DFT results

When ordered BaMgAl0.25Ga0.75 (I4mm, no. 107) is calculated with GGA-PBEsol, the mixing enthalpy with respect to P4/nmm BaMgGa and P4/nmm BaMgAl is 0.963 meV per atom.